According to DD-PBE0 on r²SCAN geometries, Cu_i in amorphous GeSe2 (net charge +1, Fermi energy at midgap, cell average over ground-state sites) (remark: not checked against measurements; a learned potential made the glass; the guest binds to a flaw of the glass in some cells; the glass settled further in some cells) has a solution energy referenced to the isolated Cu atom of -3.24 eV.

At the r²SCAN level, an In atom (neighbours O at 2.05, 2.06, 2.19, 2.25 and 2.31 Å; nearest metal In at 3.20 Å; 2.76 Å from the defect) at interstitial H (charge +1; as a hydroxyl; nearest metals In at 2.8 Å, In at 2.8 Å, Ga at 2.8 Å, In at 2.9 Å and Ga at 2.9 Å) in low-density amorphous structure of InGaZnO4 at 4.75 grams per cubic centimetre (remark: not checked against measurements; a learned potential made the glass; without the cell's charged background, about 0.2 eV higher per unit of positive charge; with the core hole its sign may differ) shows an In 1s binding energy shift without final-state effects, relative to the In average in the defect-free film of 0.68 eV and a ΔE_B(In 1s, initial state) with respect to the same site in the defect-free cell of 0.44 eV.

At the rev-vdW-DF2 level, Ti(CH3) on Si-terminated C54-TiSi2(111) shows a q_Bader(ads) of 0.85 e, a Δφ on adsorption at 1.36 nm² per adsorbate of -0.05 eV and a highest adsorbate normal-mode frequency (harmonic approximation) of 3010 cm-1.

According to r²SCAN+rVV10, tetrakis(ethylmethylamido)hafnium adsorbed on a full inhibitor layer of butanal (bound by butanal → C4H8O*; 0.9 per nm²) on non-crystalline Si3N4 with 4.3 surface NH2 and 4.3 surface NH per square nanometer (1.16 nm² supercell) (remark: crowded by its periodic images; one patch of a glass that a learned potential made; the slab has a lower form) has a shortest distance from the molecule's N to the surface's H of 2.33 Å, a Hf height of the precursor above the pristine layer's top heavy atom of -1.1 Å and a Q_Bader(adsorbate) of 0.00 e.

At the PBEsol on HSE06 geometries level, Sn on Hf's site next to a vacancy of O in monoclinic HfO2 (space group P21/c) (charge +1, spin 1/2, on the O site with 3 Hf at a mean 2.08 Å, about C1 symmetry, nucleus: O with 2 Hf at 2.01 to 2.07 Å and 1 Sn at 2.17 Å, 2.17 Å from the atom with the most spin) (remark: this charge is never the stable one) shows a ¹⁷O isotropic hyperfine coupling constant of -47.8 MHz, an axial component of the ¹⁷O hyperfine tensor, (A∥ − A_iso)/2 of -17.2 MHz, a ¹⁷O NQCC of -2.56 MHz and a N↑ − N↓ in the atom's Voronoi cell of 0.117 electrons.

At the HSE level, an O vacancy holding one H (charge 0; as H on metal; the missing O was bonded to 2 In, 1 Ga and 1 Zn; nearest metals Ga at 1.9 Å, In at 2.4 Å, Zn at 2.5 Å, In at 2.6 Å and In at 3.6 Å) in amorphous phase of In-Ga-Zn-O with 3:2:1 cation stoichiometry (remark: not checked against measurements; a learned potential made the glass; it may ionize in a larger cell) shows a relative energy referenced to the average of the two adjacent charge states (if positive, not stable at any Fermi level) of 1.20 eV.

At the rev-vdW-DF2 level, CH3C(CH2)CH2 adsorbed on Ru(10-15) shows a q_Bader(ads) of -0.34 e, a Δφ on adsorption at 1.35 nm² per adsorbate of -0.42 eV and a highest adsorbate normal-mode frequency (harmonic approximation) of 3042 cm-1.

According to transition-state theory on optB88-vdW//r²SCAN+rVV10, the reaction [C2H6N]* + RuCp2 → C5H5* + [C2H6N]Ru(C5H5) (RuCp2 = bis(cyclopentadienyl)ruthenium) at a full inhibitor layer of bis(dimethylamino)dimethylsilane (bound by SiMe2(NMe2)2 → SiC4H12N* + C2H6N*; 1.1 per nm²), less one molecule per cell, on bare TiN(100) (1.78 nm² cell, gas at 10 Pa) (remark: not checked against measurements; from a constrained structure, not a true saddle; the final products' energy is unknown; with estimated vibrations) has a log10 of the site-normalised net rate (s⁻¹) at 150 °C, parallel reactions not considered of -39.1, a log10 of the site-normalised net rate (s⁻¹) at 250 °C, parallel reactions not considered of -31.6 and a log10 of the site-normalised net rate (s⁻¹) at 350 °C, parallel reactions not considered of -26.4.